Computed values

| Compound | Symmetry | Case | Method | Result |
|---|---|---|---|---|
| B3AlP3As | Amm2 | - | GFN1-xTB (tight binding) | N(E) within ~0.2 eV of EF 0.008 states/eV per atom |
| ordered Zr0.5Ti0.5Te2 | P2/m | (100)-plane biaxial strain: +2.4% | HSE06+D3(BJ) | N(E) within ~0.2 eV of EF 0.237 states/eV per atom; strain energy Es 10.25 meV per atom; half-trace of the in-plane stress tensor (compression negative) 2.388 GPa |
| TiNbWN3 | Cm | - | LDA | N(E) within ~0.2 eV of EF 0.140 states/eV per atom |
| Zr4CN3 | R-3m | shear strain of +4.5% between the [0001] and [1-100] directions | LDA | N(E) within ~0.2 eV of EF 0.297 states/eV per atom |